Simulation summary

[DD-r2SCAN] monoclinic HfO2 [P21/c], Lu on Hf's site next to W on Hf's site, in its lowest form at each charge (remark: the supercell may bias an open shell's anisotropy; not checked against measurements): strain derivative of the defect formation energy, dE_f/dε, for biaxial tension in the (001) plane, q = -1, EF at the VBM = -78 meV/%, ∂E_form/∂ε for [100] uniaxial loading with free lateral relaxation, tensile strain positive, charge -1, Fermi energy at the VBM = -68 meV/%
[r2SCAN] quartz (silicon(IV) oxide) [P3221, #154], zirconium–zirconium defect pair (Zr_Si–Zr_Si), lowest formation energy configuration for each q (remark: the supercell may bias an open shell's anisotropy; depends on the cell's size; not checked against measurements): strain derivative of the defect formation energy, dE_f/dε, for biaxial tension in the (001) plane, q = +1, EF at the VBM = -101 meV/%, dE_f/dε for uniaxial stress ∥ [100] (ε > 0 in tension, q = +1, EF = E_VBM, min. over orientations) = -81 meV/%, max. dE_f/dε over orientations (uniaxial stress ∥ [100], tensile ε > 0, q = +1, EF = E_VBM) = -3 meV/%
[DD-r2SCAN] alpha-aluminum(III) oxide, magnesium–vacancy defect pair (Mg_Al–Va_Al), lowest formation energy configuration for each q (remark: the pair may not be bound; the supercell may bias an open shell's anisotropy; not checked against measurements): strain derivative of the defect formation energy, dE_f/dε, for biaxial tension in the (001) plane, q = -2, EF at the VBM = -353 meV/%, dE_f/dε for uniaxial stress ∥ [100] (ε > 0 in tension, q = -2, EF = E_VBM, min. over orientations) = -148 meV/%, max. dE_f/dε over orientations (uniaxial stress ∥ [100], tensile ε > 0, q = -2, EF = E_VBM) = -106 meV/%
[DD-r2SCAN] m-zirconium(IV) oxide, carbon–silicon defect pair (C_O–Si_Zr), lowest formation energy configuration for each q (remark: the supercell may bias an open shell's anisotropy; not checked against measurements): strain derivative of the defect formation energy, dE_f/dε, for biaxial tension in the (001) plane, q = +3, EF at the VBM = -27 meV/%, ∂E_form/∂ε for [100] uniaxial loading with free lateral relaxation, tensile strain positive, charge +3, Fermi energy at the VBM = -6 meV/%
[DD-r2SCAN] rutile tin(IV) oxide [P42/mnm, #136], fluorine–zinc defect pair (F_O–Zn_Sn), lowest formation energy configuration for each q (remark: the supercell may bias an open shell's anisotropy; not checked against measurements): dE_f/dε for biaxial strain in the (001) plane, tension positive, q = 0 = -55 meV/%, strain derivative of the defect formation energy under uniaxial tension along [100], charge state 0 = -11 meV/%
[DD-r2SCAN] tetragonal germanium(IV) oxide, osmium-for-germanium substitution (Os_Ge), lowest formation energy configuration for each q (remark: the supercell may bias an open shell's anisotropy; not checked against measurements): dE_f/dε for biaxial strain in the (001) plane, tension positive, q = 0 = -48 meV/%, strain derivative of the defect formation energy under uniaxial tension along [100], charge state 0 = -12 meV/%
[DD-r2SCAN] monoclinic gallium sesquioxide, chlorine–zinc defect pair (Cl_O–Zn_Ga), lowest formation energy configuration for each q (remark: the supercell may bias an open shell's anisotropy; not checked against measurements): strain derivative of the defect formation energy, dE_f/dε, for biaxial tension in the (001) plane, q = +1, EF at the VBM = -221 meV/%, ∂E_form/∂ε for [100] uniaxial loading with free lateral relaxation, tensile strain positive, charge +1, Fermi energy at the VBM = -59 meV/%
[r2SCAN] ordered Hf0.5Zr0.5O2 [Pc, #7], silicon–tungsten defect pair (Si_Hf–W_Hf), atomically ordered alloy, global-minimum geometry for each charge state q (remark: the supercell may bias an open shell's anisotropy; not checked against measurements): strain derivative of the defect formation energy, dE_f/dε, for biaxial tension in the (001) plane, q = +1, EF at the VBM = -64 meV/%, ∂E_form/∂ε for [100] uniaxial loading with free lateral relaxation, tensile strain positive, charge +1, Fermi energy at the VBM = -91 meV/%
[r2SCAN] beta-Si3N4 [P63/m], Mg on Si's site next to Si on N's site, in its lowest form at each charge (remark: the supercell may bias an open shell's anisotropy; not checked against measurements): dE_f/dε for biaxial strain in the (001) plane, tension positive, q = 0 = -356 meV/%, strain sensitivity of the defect formation energy under [100] uniaxial tensile stress, signed minimum over orientations (q = 0) = -174 meV/%, strain sensitivity of the defect formation energy under [100] uniaxial tensile stress, signed maximum over orientations (q = 0) = -65 meV/%